First-principles data

With r2SCAN+rVV10, we obtain for fluorite-type In$_2$Au(110) an E$_{vac}$ − E$_F$ of 4.42 eV.
With r2SCAN, we obtain for Ti$_5$SbTe$_2$(111) (I4/mcm, tetragonal) an E$_{vac}$ − E$_F$ of 3.93 eV.
Calculations on TaHf(001) (Cmme, orthorhombic) with r2SCAN+rVV10 yield an E$_{vac}$ − E$_F$ of 4.71 eV.
Calculations on the (114) surface of Pt5Si2 (I4/mcm) with r2SCAN yield an E$_{vac}$ − E$_F$ of 5.20 eV.
Calculations on La$_2$Si(211) (I4/mcm, tetragonal) with PBE yield an E$_{vac}$ − E$_F$ of 3.10 eV.
Calculations on the (110) surface of La2ThTe3 (I4/mmm) with r2SCAN+rVV10 yield an E$_{vac}$ − E$_F$ of 2.87 eV.
With r2SCAN+rVV10, we obtain for BiYbLaTe(100) (F$\bar{4}$3m, cubic) an E$_{vac}$ − E$_F$ of 3.42 eV.
Calculations on the (101) surface of IrPtSi (Pnma) with r2SCAN yield an E$_{vac}$ − E$_F$ of 4.91 eV.